{"compound": "sinoite (Si2N2O)", "system": "substitutional antimony impurity at the silicon site, charge 0, spin 1/2, about C1 symmetry, nucleus: N with 2 Si at 1.71 to 1.72 Å and 1 Sb at 1.99 Å, 1.99 Å from the atom with the most spin", "method": "HSE", "¹⁴N isotropic hyperfine coupling constant [MHz]": 19.3, "dipolar hyperfine coupling T of ¹⁴N (A∥ = A_iso + 2T) [MHz]": 3.18, "¹⁴N quadrupole coupling constant e²qQ/h [MHz]": -2.62, "asymmetry of the EFG tensor": 0.61, "∫(ρ↑ − ρ↓) dV over the atom's Voronoi cell [electrons]": 0.058, "integrated s spin density inside the atomic PAW sphere [electrons]": 0.007}
{"compound": "beta-Si3N4", "space_group": "P6_3/m", "system": "carbon-carbon pair (C_Si–C_Si), charge +1, spin 1/2, about Cs symmetry, nucleus: N with 1 C at 1.53 Å and 2 Si at 1.76 to 1.77 Å, 2.41 Å from the atom with the most spin, mean of 2 alike", "method": "PBEsol on HSE06 geometries", "¹⁴N isotropic hyperfine coupling constant [MHz]": 8.99, "dipolar hyperfine coupling T of ¹⁴N (A∥ = A_iso + 2T) [MHz]": 2.55, "∫(ρ↑ − ρ↓) dV over the atom's Voronoi cell [electrons]": 0.044}
{"compound": "wurtzite AlN", "space_group": "P63mc", "system": "vacancy of Al next to a vacancy of N, charge +3, spin 3/2, about Cs symmetry, nucleus: N with 4 Al at 1.89 Å, 2.88 Å from the atom with the most spin, mean of 2 alike", "method": "HSE", "remark": "a state with opposed spins is lower; the ground state is unsure", "¹⁴N isotropic hyperfine coupling constant [MHz]": 1.26, "dipolar hyperfine coupling T of ¹⁴N (A∥ = A_iso + 2T) [MHz]": 0.87, "¹⁴N quadrupole coupling constant e²qQ/h [MHz]": 0.21, "asymmetry of the EFG tensor": 0.51, "∫(ρ↑ − ρ↓) dV over the atom's Voronoi cell [electrons]": 0.044, "integrated s spin density inside the atomic PAW sphere [electrons]": 0.002}
{"compound": "BN", "space_group": "F-43m", "system": "interstitial H, charge 0, spin 1/2, about C3v symmetry, nucleus: N with 4 B at 1.55 to 1.56 Å, 3.66 Å from the atom with the most spin, mean of 3 alike", "method": "DD-PBE0 on HSE06 geometries", "¹⁴N isotropic hyperfine coupling constant [MHz]": 8.59, "dipolar hyperfine coupling T of ¹⁴N (A∥ = A_iso + 2T) [MHz]": 0.47, "¹⁴N quadrupole coupling constant e²qQ/h [MHz]": -0.24, "∫(ρ↑ − ρ↓) dV over the atom's Voronoi cell [electrons]": 0.009}
{"compound": "4H-SiC", "space_group": "P63mc", "system": "N on C's site next to a vacancy of Si, 4H polytype, charge 0, spin 3/2, on the hexagonal site of C and the quasi-cubic site of Si, about Cs symmetry, nucleus: N with 3 Si at 1.78 Å, part of the defect, 3.47 Å from the atom with the most spin", "method": "r2SCAN on HSE06 geometries", "remark": "a state with opposed spins is lower; not HSE06's ground state; in a test radical the isotropic part was over 25% off the all-electron value", "¹⁴N isotropic hyperfine coupling constant [MHz]": 2.65, "dipolar hyperfine coupling T of ¹⁴N (A∥ = A_iso + 2T) [MHz]": 0.97}
{"compound": "wurtzite GaN", "system": "substitutional lithium impurity at the gallium site, charge +1, spin 3/2, about Cs symmetry, nucleus: N with 3 Ga at 1.91 to 1.92 Å and 1 Li at 1.95 Å, 3.35 Å from the atom with the most spin", "method": "DD-PBE0 on HSE06 geometries", "remark": "a lower, rearranged state exists; the ground state is unsure", "¹⁴N isotropic hyperfine coupling constant [MHz]": 3.35, "dipolar hyperfine coupling T of ¹⁴N (A∥ = A_iso + 2T) [MHz]": 2.70, "¹⁴N quadrupole coupling constant e²qQ/h [MHz]": -0.48, "∫(ρ↑ − ρ↓) dV over the atom's Voronoi cell [electrons]": 0.194}
{"compound": "monoclinic Ga2O3", "system": "nitrogen-hydrogen pair (N_O–H_i), charge +1, spin 1/2, on the O site with 3 Ga at a mean 1.87 Å, about C1 symmetry, nucleus: N with 3 Ga at 1.87 to 1.96 Å, part of the defect and with the most spin", "method": "DD-PBE0 on HSE06 geometries", "remark": "this charge is never the stable one", "¹⁴N isotropic hyperfine coupling constant [MHz]": 34.3, "dipolar hyperfine coupling T of ¹⁴N (A∥ = A_iso + 2T) [MHz]": 41.5, "¹⁴N quadrupole coupling constant e²qQ/h [MHz]": 4.20, "∫(ρ↑ − ρ↓) dV over the atom's Voronoi cell [electrons]": 0.889}
{"compound": "α-Al2O3", "space_group": "R-3c", "system": "nitrogen-vacancy pair (N_O–V_O), charge +2, spin 1/2, about C1 symmetry, nucleus: N with 4 Al at 1.86 to 2.21 Å, part of the defect and with the most spin", "method": "PBEsol on HSE06 geometries", "¹⁴N isotropic hyperfine coupling constant [MHz]": 17.6, "dipolar hyperfine coupling T of ¹⁴N (A∥ = A_iso + 2T) [MHz]": 34.7, "¹⁴N quadrupole coupling constant e²qQ/h [MHz]": 4.97, "∫(ρ↑ − ρ↓) dV over the atom's Voronoi cell [electrons]": 0.740}